Computed values

initially bare m-HfO₂(1̄11) after substitution of 5.3 O/nm² by 2 Cl per O removed, removal of one surface atom as HfCl4(g), simulation cell with a 1.31 nm² cross-section parallel to the surface by rev-vdW-DF2//r2SCAN+rVV10 (remark: not checked against measurements; a rebuilt layer, which a real surface needn't reach; an upper bound) → removal energy (at the easiest site found, with any ligands taken from the surface) 1.02 eV
Se vacancy filled by O₂ in a freestanding 2H-MoSe₂ monolayer by r2SCAN+rVV10 (remark: a lower bound, as the guest's own compounds aren't counted; not checked against measurements) → formation energy when neutral (Mo-rich, with O from O2 gas) -2.51 eV, formation energy when neutral (Se-rich, with O from O2 gas) -1.49 eV
SiH₂Cl on W(110) by rev-vdW-DF2 (remark: some starts fell apart, so it may be short-lived) → shortest bond from adsorbate Si to surface W 2.49 Å, shortest bond from adsorbate H to surface W 1.83 Å, longest Si-H bond length within the adsorbate 1.78 Å, Si-Cl bond length within the adsorbate 2.07 Å
C-type O₃Y₂, Nb incorporated on the Y sublattice (NbY), 8a site, 6-fold coordinated by O, average neighbour distance 2.28 Å, with elemental reservoirs by HSE (remark: a hybrid suits this metal reservoir poorly; not checked against measurements) → formation energy with Fermi level in mid gap 1.91 eV, most stable charge with Fermi level in mid gap 2 e, formation energy with Fermi level at valence band top (charge +2) -3.74 eV, formation energy with Fermi level at valence band top (charge +1) -0.13 eV, formation energy with Fermi level at valence band top (charge 0) 4.34 eV, formation energy with Fermi level at valence band top (charge -1) 9.39 eV
Ga- and F-doped o-ZrO₂ (Pca2₁), Ga on 12.5% of cation sites and F on 6.25% of anion sites, relaxed lattice parameters and positions (zero stress), one Zr₂₈Ga₄O₆₀F₄ SQS, no configurational averaging by r²SCAN → mean static permittivity (at fixed strain) 30.2, static permittivity along the long axis a (at fixed strain) 21.3, static permittivity along b (at fixed strain) 27.6, static permittivity along the polar axis c (at fixed strain) 41.8
α-Al2O3 [R-3c], F on O's site, charge -1, F relaxed off the site, like an interstitial beside a vacancy, no free-carrier scattering, averaged over directions by r2SCAN + T-matrix and Boltzmann transport (remark: this method missed its lab check on dopants that give free carriers; the defect's scattering is probably a little low) → lattice thermal conductivity at 300 K (1e17 defects/cm³) 39.5 W/(m K), lattice thermal conductivity at 300 K (1e18 defects/cm³) 39.2 W/(m K), lattice thermal conductivity at 300 K (1e19 defects/cm³) 37.1 W/(m K), lattice thermal conductivity at 300 K (1e20 defects/cm³) 26.3 W/(m K), lattice thermal conductivity at 300 K (1e21 defects/cm³) 11.1 W/(m K)
OH-terminated amorphous SiO₂ (4.1 OH nm⁻²), reaction O-[C3H9Si]* + Ru(EtCp)(dmpd) → O-Ru(EtCp)* + [C3H9Si]dmpd (Ru(EtCp)(dmpd) = (2,4-dimethylpentadienyl)(ethylcyclopentadienyl)ruthenium) at a full inhibitor layer of (dimethylamino)trimethylsilane (bound by SiMe3(NMe2) + H* → SiC3H9* + C2H7N; 2.8 per nm²), less one molecule per cell,, cell footprint 1.45 nm² by ωB97M-V//r2SCAN+rVV10 (remark: not checked against measurements; one patch of a glass that a learned potential made; the slab has a lower form) → reaction energy (from the separated reactants to the adsorbed products) 1.71 eV
otherwise clean Si(001)-2×1 with one As atom in the nearest like top site not bonded to the site, reaction H* + H* → H2(g) (recombinative desorption) at neighbouring atoms of two dimers in one row (Si-H and Si-H), cell cross-section 2.36 nm² parallel to the surface by RPBE//r2SCAN+rVV10 (remark: not checked against measurements; a bare dimer is flat rather than buckled in some state) → reaction energy (to the separated products) 1.47 eV, reaction energy (to the adsorbed products, before desorption) 1.93 eV
vacancy-compensated Sr-doped HfO₂ (monoclinic, P21/c) with 3.12% Sr on cation sites and 1.56% vacancies on O sites, Hf₃₁SrO₆₃ SQS supercell, one configuration, matched to the polar phase's (111) plane at 0% biaxial strain, own lowest-energy orientation by r2SCAN+rVV10 (remark: not checked against measurements; the monoclinic phase is strongly distorted) → mean static permittivity (at fixed strain) 25.9, static permittivity normal to the film (at fixed strain, with its long axis at about 55° to the film's normal, its twofold axis at about 55° to the film's normal and the normal within its acute angle) 20.5, mean optical permittivity 4.50, lowest principal static permittivity (at fixed strain) 15.5, middle principal static permittivity (at fixed strain) 22.2, highest principal static permittivity (at fixed strain) 39.9
uncovered Pt(110) surface, simulation cell with a 0.87 nm² cross-section parallel to the surface by RPBE//r2SCAN+rVV10 (remark: its electronic state is in doubt; r2SCAN+rVV10's magnetism here may be an artefact) → work function 5.12 eV
Si, vacancy–O complex (V_Si–Oᵢ), net spin moment: 1 μB for charge +1, 0 μB for charge 0 by r²SCAN (remark: one charge would lose its carrier to a band) → mass-weighted displacement ΔQ between the charge states (+1/0) 4.49 amu^½ Å, largest displacement of an atom between the charge states (+1/0) 0.48 Å
Co [Fm3̄m], isolated 0.69 nm thick (100) slab, 4-atomic-layer-thick film by RPBE on rescaled PBEsol geometries (remark: a lower magnetic state may have been missed) → density of states at the Fermi level 1.16 states/(eV atom)
gas-phase conversion of GeH₄ to GeH₃Cl via protonolysis by HCl with release of H₂ by transition-state theory with Eckart tunneling on r2SCAN-D4//ωB97X-D3(BJ) (remark: the same calculation in ωB97M-V missed its lab check on rates) → log10 of the rate constant in cm³ molecule⁻¹ s⁻¹ (100 °C, high-pressure limit) -33.1, log10 of the rate constant in cm³ molecule⁻¹ s⁻¹ (200 °C, high-pressure limit) -28.5, log10 of the rate constant in cm³ molecule⁻¹ s⁻¹ (300 °C, high-pressure limit) -25.5, log10 of the rate constant in cm³ molecule⁻¹ s⁻¹ (400 °C, high-pressure limit) -23.4
gaseous Sn(tBu)(NMe2)3 by PBE0-D3(BJ) → Sn-C distance (centre to ligand) 2.178 Å, shortest Sn-N distance (centre to ligand) 2.024 Å, longest Sn-N distance (centre to ligand) 2.035 Å, intrinsic atomic orbital charge on the central Sn 1.35 e, Bader charge on the central Sn 1.98 e
gaseous FeO, name: iron monoxide by PBE0-D3(BJ)//ωB97X-D3(BJ) (remark: not checked against measurements) → vertical electron affinity 1.31 eV, adiabatic electron affinity 1.38 eV, anion vertical detachment energy 1.42 eV
amorphous In-Ga-Zn oxide (In:Ga:Zn = 3:1:2), O atom (bonded to 1 Ga and 3 Zn; 3.00 Å from the defect) at an O vacancy (charge +2; the missing O was bonded to 1 In, 1 Ga and 2 Zn; nearest metals Ga at 1.9 Å, In at 2.4 Å, Zn at 2.4 Å, Zn at 2.9 Å and Zn at 3.0 Å) by LAK on r2SCAN geometries (remark: such values missed their lab check; a learned potential made the glass; includes a lasting rearrangement of the glass) → quadrupole coupling C_Q of ¹⁷O 3.51 MHz